Formula  System  Functional  Result
double perovskite ReBa2NaO6  (100) face, terminated by O over 2 Ba, from the bulk band edges  r2SCAN  EA 2.67 eV
C15 Pt2La  (111) face, terminated by Pt over La  r2SCAN  WF 3.79 eV